Computed values

| formula | case | method | remark | O 1s binding energy shift in the initial-state approximation, relative to the O mean in the pristine film [eV] | change in the atom's initial-state O 1s binding energy on introducing the defect [eV] |
|---|---|---|---|---|---|
| a-InGaZnO4 (low density, 4.75 g/cc) | O atom (bonded to 1 In and 3 Zn; 3.55 Å from the defect) at interstitial H (charge -1; as H on metal; nearest metals Ga at 1.7 Å, Zn at 1.7 Å, Zn at 3.4 Å, In at 3.6 Å and Zn at 3.6 Å) | r²SCAN | not checked against measurements; a learned potential made the glass; usually not the lowest form at this charge; without the cell's charged background, about 0.2 eV higher per unit of positive charge; with the core hole its sign may differ | 0.67 | -0.09 |